Computed values

compound & space group & system & theory & remark & ΔE$_{sub}$ [eV] \\
\hline
Sc3TlB & R-3m & Se substituting for B, 1 in 7 & PET-OMat-S (machine-learned potential) & - & -2.5 \\
TiS$_{2}$ (titanium disulfide) & I4$_{1}$/amd, #141 & Au incorporated on the Ti sublattice, 1 in 8 & r2SCAN meta-GGA & doubtful: it includes the strain energy of another functional's geometry & 5.8 \\
MgAl2O4 spinel & Fd-3m & Mn substituting for Al, 1 in 16 & HSE06 hybrid DFT & doubtful: it includes the strain energy of another functional's geometry & 3.6 \\
IrAl$_{6}$Si$_{2}$ & P31m, #157 & Pt incorporated on the Ir sublattice, 1 in 6 & HSE06 hybrid DFT & - & 0.1 \\
Mg2RhBiO6 & R3 & Pt substituting for Rh, 1 in 4 & r2SCAN meta-GGA & - & 1.1 \\
chalcopyrite AgInS2 & I-42d & Ta substituting for In, 1 in 8 & mBEEF & doubtful: it includes the strain energy of another functional's geometry & 1.1 \\
RbSr$_{2}$BiO$_{5}$ & Immm, #71 & F incorporated on the O sublattice (6-fold site), 1 in 20 & SevenNet-0 (machine-learned potential) & - & -1.4 \\
Ga2Al2BAs5 & R3m & Sn substituting for Al (site 2 of 2), 1 in 8 & PET-OMAD-S (machine-learned potential) & - & 1.2 \\
CdAl$_{4}$Sb$_{4}$S & Cm, #8 & Bi incorporated on the Sb sublattice (site 2 of 4), 1 in 12 & HSE06 hybrid DFT & - & 0.5 \\
Sc4As3Se & Cmmm & S substituting for Se, 1 in 4 & DFT (PBEsol) & - & -0.5 \\
KSrSb & P6$_{3}$/mmc, #194 & Cs incorporated on the K sublattice, 1 in 16 & r2SCAN+rVV10 & - & 0.3 \\
Ni$_{3}$Sb$_{2}$As$_{2}$ & P2$_{1}$/c, #14 & Co incorporated on the Ni sublattice (8-fold site), 1 in 12 & r2SCAN meta-GGA & - & 0.3 \\